We ran r2SCAN0 on GdKSSe (P2/m) and found that its volume is 28.1 Å³ per atom.
We ran PET-OMAD-S (machine-learned potential) on ordered In0.2Ga0.8P0.2As0.8 (R3m) (at 2 GPa) and found that its volume is 22.6 Å³ per atom.